PBE+D3(BJ) predicts that a two-dimensional (2D) nanosheet of CuAlI4 (space group C2/m) (3 layers) has a calculated Eg^dir of 0.729 eV.

r²SCAN predicts that the (001) surface plane of galena (PbS) (space group Fm-3m) (12.0 Å film) has a γ_surf of 0.17 J m⁻².

GGA-PBE predicts that the (100) surface of YSc4N5 (space group C2/m) (4.6 Å film) has a calculated electronic band gap of 0.00 eV.

GGA-PBE predicts that Ag2Na2OTe (space group Cmm2) has a unit-cell edge length a of 8.159 Å, a lattice parameter b of 8.353 Å, a c lattice constant of 5.094 Å, a crystal density of 3.877 g/cc, an average distance from each atom to its closest neighbor of 2.208 Å and a closest atom–atom distance of 2.068 Å.

WC predicts that a neutral bismuth vacancy in rhombohedral BiFeO3 (30-atom cell, from the pure elements) (remark: doubtful: it includes the strain energy of another functional's geometry) has a formation energy of 4.33 eV.

GGA-PBE gives the (110) surface of InBTeF4 (space group F-43m) (13.6 Å film) (remark: doubtful: the cells may differ in a second way, such as a distortion that only some of them made, so their differences needn't come from the stated change) a N(E) within ~0.2 eV of EF of 0.158 states/eV per atom.

GGA-PBEsol gives TiNbO4 (space group Cmmm) a unit-cell edge length a of 6.620 Å, a lattice parameter b of 6.754 Å, a c lattice constant of 2.956 Å, a crystal density of 5.144 g/cc, an average distance from each atom to its closest neighbor of 1.982 Å and a closest atom–atom distance of 1.970 Å.

GGA-PBEsol predicts that a neutral oxygen vacancy (site 6 of 6) in HfZr3O8 (space group Amm2) (24-atom cell, from the pure elements) has a formation energy of 6.21 eV.

r²SCAN predicts that the (10-10) surface plane of wurtzite MgTe (space group P6_3mc) (15.8 Å film) has an ionization potential of 6.14 eV.

PBE+D3(BJ) predicts that Hf2Sn2S3Se5 (space group Cm) has a hole conductivity effective mass (directional harmonic mean) of 0.447 mₑ.

GGA-PBEsol predicts that the (100) surface plane of ZrSnTe (space group P4/nmm) (4.1 Å film) (remark: doubtful) has a N(E) within ~0.2 eV of EF of 0.739 states/eV per atom.

GGA-PBEsol predicts that a bismuth atom occupying a selenium lattice site (site 1 of 2) in a sheet of Ga3Te2Se (16.7% Bi) (remark: doubtful) has a total spin magnetic moment of the cell of 0.500 Bohr magnetons and a largest local spin magnetic moment μ_spin of 0.052 Bohr magnetons.

GGA-PBEsol predicts that ZrC (space group P6_3/mmc) has a K0 of 234 GPa. Experimentally, ZrC (NaCl type (B1), Fm-3m) has a bulk modulus of 214.2 GPa (298 K, sample density 6.118 g/cm3).

SevenNet-l3i5 (machine-learned potential) gives a neutral silver vacancy (next to 10 Ag and 2 Zn) in ZnAg3 (space group Cmmm) (32-atom cell, Zn-rich) a formation energy of 0.57 eV.

GGA-PBE gives a neutral zinc vacancy in Zn4TeSe3 (space group P-43m) (32-atom cell, from the pure elements) a formation energy of 2.80 eV.

r2SCAN+rVV10+SOC gives a sheet of ZrSnS2Se2 (space group P2/m) (1 layer) an ionization potential of 6.43 eV.

MACE-MPA-0 (machine-learned potential) predicts that a nitrogen atom occupying an oxygen lattice site in tetragonal rutile SnO2 (under -0.8% of biaxial strain in the (001) plane, 1 in 16) has a substitution energy E_sub of 4.42 eV.

GGA-PBEsol predicts that CaZn5 (space group P6/mmm) has a unit-cell edge length a of 5.299 Å, a c lattice constant of 4.148 Å, a crystal density of 6.042 g/cc, an average distance from each atom to its closest neighbor of 2.657 Å and a mean nearest-neighbour (NN) distance of zinc for a coordination number of 6 of 2.592 Å. Measurements on CaZn5 (P6/mmm) find a = 5.371 Å (D2d).

GGA-PBE gives Zr4CN3 (space group Pm-3m) a formation energy of -1.59 eV/atom.

r²SCAN gives WRu (space group Amm2) a crystal density of 15.91 g/cc, an average distance from each atom to its closest neighbor of 2.668 Å, a unit-cell edge length a of 3.860 Å, a lattice parameter b of 3.862 Å, a c lattice constant of 11.97 Å and a mean nearest-neighbour (NN) distance of ruthenium for a coordination number of 8 of 2.698 Å.

GGA-PBE predicts that SrCa3Mg8 (space group P3m1) (remark: doubtful) has a N(E) within ~0.4 eV of EF of 0.745 states/eV per atom.

PW91 predicts that Rb2SnBrCl5 (space group I4mm) (remark: doubtful: it includes the strain energy of another functional's geometry) has an excess enthalpy over a mechanical mixture of Fm-3m Rb2SnBr6 and Fm-3m Rb2SnCl6 of 2.510 meV/atom.

r²SCAN predicts that the (110) surface plane of VNiSi (space group F-43m) (5.8 Å film) (remark: doubtful) has a N(E) within ~0.2 eV of EF of 0.436 states/eV per atom, a spin polarization near the Fermi level of -12.05 % and a largest local spin magnetic moment μ_spin of 1.411 Bohr magnetons.

vdW-DF2 predicts that a neutral Ga-on-Mg antisite in inverse spinel MgGa2O4 (space group Imma) (28-atom cell) has a calculated largest energy gap near the Fermi level of 2.477 eV and a calculated E_gap (HOMO-LUMO) of 0.000 eV.

GGA-PBE predicts that Co2NiAl (space group I4/mmm) has a calculated electronic band gap of 0.00 eV.

PBE+D2 predicts that the (110) surface plane of NiAl4 (space group I4/m) (17.3 Å film) (remark: doubtful: it includes the strain energy of another functional's geometry) has a γ_surf of 1.07 J m⁻².

GGA-PBEsol gives a nitrogen atom occupying an oxygen lattice site (next to 2 Ru and 1 W) in WRuO4 (space group P-42_1m) (1 in 16) a unit-cell edge length a of 4.754 Å, a c lattice constant of 5.683 Å, an average distance from the dopant site to its 3 nearest neighbors of 1.901 Å and a per-atom volume change ΔV/V0 of 0.049 %.

AM05 predicts that K2AuP (space group Cmcm) (remark: doubtful: it includes the strain energy of another functional's geometry) has a formation energy of -0.44 eV/atom.

DFT-LDA predicts that a neutral magnesium vacancy (site 2 of 3) in LiMg7 (space group P-6m2) (under +0.5% of biaxial strain in the (0001) plane, 48-atom cell, Li-rich) (remark: doubtful: it includes the strain energy of another functional's geometry) has a formation energy of 0.94 eV.

GGA-PBE predicts that a neutral mercury vacancy in CdHgTe2 (space group P-4m2) (32-atom cell, from the pure elements) has a formation energy of 1.57 eV.

GGA-PBEsol predicts that α-ZrSi (space group Pnma) (remark: doubtful: it includes the strain energy of another functional's geometry) has a formation energy of -1.04 eV/atom. Experiment gives it a formation enthalpy of -37 kcal/mol (FeB type, 298 K).

r²SCAN predicts that HfMn3Fe3Si4Ge2 (space group P1) (remark: not the ground state) has a N(E) within ~0.4 eV of EF of 0.497 states/eV per atom, a spin polarization near the Fermi level of -9.67 % and a largest local spin magnetic moment μ_spin of 2.367 Bohr magnetons.